Simulation summary

Compound	Symmetry	Case	Method	Remark	Result
magnesium cadmium aluminum oxide MgCdAl4O8	F-43m	-	r2SCAN	doubtful	hole conductivity effective mass (directional harmonic mean) 1.125 m₀
NaMgBO3	C2/c	+1% strain along [100], no Poisson relaxation	PBE	-	εs 9.1
vanadium niobium oxide VNbO4	Cmmm	-	PBEsol	-	electronic density of states near the Fermi level (within about 0.2 eV) 0.553 states/eV per atom; degree of spin polarisation around EF 83.18 %; highest spin magnetic moment among all atomic sites 1.486 μ_B
SnSe	-	sheet, -2% biaxial strain in its plane	PBE	-	effective mass of electrons 0.11 m₀